DFT results

At the HSE06 level, In2B3N5 [I-4m2] (at p = 2 GPa) shows a calculated band-gap energy of 1.72 eV.
At the GW (G0W0@PBEsol) level, C2H8ClNOPb [P-1] shows a calculated band-gap energy of 4.10 eV.
According to PBEsol+D3, La2AsN [P4/mmm] has a calculated band-gap energy of 0.00 eV.
At the HSE06 level, Al7P6Sb [Cm] (at p = 0.5 GPa) shows a calculated band-gap energy of 1.19 eV.
According to N12-SX, an isolated sheet of HfZrTi2Se8 has a calculated band-gap energy of 0.61 eV.
According to LDA (VWN), A15 V3Co has a calculated band-gap energy of 0.00 eV.
At the r2SCAN level, RuGe2 [P4/mmm] shows a calculated band-gap energy of 0.00 eV.
According to HSE06, Hf3Rh5 [Pbam] has a calculated band-gap energy of 0.00 eV.
At the HSE06 level, Pb2Mg2SSe3 [P4mm] shows a calculated band-gap energy of 1.48 eV.
When Bi2GeO5 (orthorhombic, Cmc21) is measured, the optical gap is 3.35 eV (powder, nanostructure, from absorption edge near 370 nm, nanosheet microflowers, UV-vis diffuse reflectance). According to EV93, Bi2GeO5 [Cmc2_1] has a calculated band-gap energy of 2.94 eV.
At the PBEsol level, Zr2CrAg [P4/mmm] (lattice fixed to that of Zr2MoAg) shows a calculated band-gap energy of 0.00 eV.
According to HSE06, SbGa3Se4Te2 [Cm] (+1.6% uniaxial strain along [100], other dimensions held) has a calculated band-gap energy of 1.43 eV.
At the WC level, SrCu2GeSb2 [P-3m1] shows a calculated band-gap energy of 0.00 eV.
At the mTASK level, Mg2B3 [C2/m] shows a calculated band-gap energy of 0.00 eV.
At the vdW-DF3-opt2 level, Sn6GeSi5 [P3m1] shows a calculated band-gap energy of 0.00 eV.
According to SCAN, SrCd5Bi4 [P-3m1] (+1% [11-20] uniaxial strain) has a calculated band-gap energy of 0.00 eV.
At the HSE06 level, BaPbAl4S8 [P422] (-3% isotropic strain within the (100) plane) shows a calculated band-gap energy of 3.96 eV.
At the HSEsol level, LaAuZnSb2 [P3m1] shows a calculated band-gap energy of 0.15 eV.
According to QSGW, KBaP [F-43m] ((110) in-plane biaxial strain of +2.4%, no out-of-plane cell relaxation) has a calculated band-gap energy of 2.19 eV.
At the rSCAN level, Sc3GaAl3N7 [R3m] (+2% strain along [1-100], no Poisson relaxation) shows a calculated band-gap energy of 1.38 eV.
At the HSE06+D3 level, AgGaP2SeS5 [P1] shows a calculated band-gap energy of 2.04 eV.
At the HSE06 level, Ti3Au3Zn3Al2Ga [P-1] (P-1 atomic arrangement with 56% mixed pairs) shows a calculated band-gap energy of 0.00 eV.
According to HSE06, ScCr2Ge2 [I4/mmm] has a calculated band-gap energy of 0.00 eV.
At the vdW-DF-cx level, Lu2NbVO8 [C2] shows a calculated band-gap energy of 2.65 eV.